Q: What does HSE06 give for Mg on Si's site next to O on C's site in 4H-SiC [P63mc] (in its lowest form at each charge) (remark: not checked against measurements)?
A: The algebraically smallest eigenvalue of P_ij, the elastic dipole tensor, in the +1 charge state with E_F at the valence-band edge (positive if the crystal expands) is 2.3 eV, the middle principal elastic dipole moment at charge +1, Fermi level at VBM (sign convention: positive expands the crystal) is 4.6 eV and the highest principal component of the elastic dipole tensor, P_max (charge state +1, Fermi level at the valence band maximum, positive for expansion of the host) is 11.7 eV.

Task: estimate the HISS result for interstitial oxygen (O_i) in AlN (spin-polarized, total moment 1 μB at charge state -1 and 0 μB at charge state -2, not the lowest-energy structure but a metastable one at charge state -2) (remark: one charge is never the lowest (negative U); such values missed their lab check).
Answer: E(q = -1, R_eq of q = -2) − E(q = -1, R_eq of q = -1) 1.72 eV and E(q = -2, R_eq of q = -1) − E(q = -2, R_eq of q = -2) 1.95 eV

Q: What does r2SCAN on HSE06 geometries give for the nitrogen–hydrogen complex (N_O–H_i) in A-type La2O3 (charge -1, spin 1/2, on the O site with 6 La at a mean 2.73 Å, about C3v symmetry, nucleus: O with 4 La at 2.30 to 2.42 Å and 1 H at 2.64 Å, 2.64 Å from the atom with the most spin, mean of 3 alike) (remark: this charge is never the stable one; in a test radical the isotropic part was over 25% off the all-electron value)?
A: The ¹⁷O hyperfine coupling (A_xx + A_yy + A_zz)/3 is -4.93 MHz and the ¹⁷O anisotropic hfi parameter (A∥ − a)/2 is -3.91 MHz.

Task: estimate the r²SCAN result for the nickel self-interstitial (Ni_i) in Ni2Si [Pnma] (remark: not checked against measurements).
Answer: pressure derivative of the migration enthalpy, ∂H_m/∂p, for hops along c 0.5 Å3 and Vineyard prefactor of the jump rate, c-axis hop 7.0 THz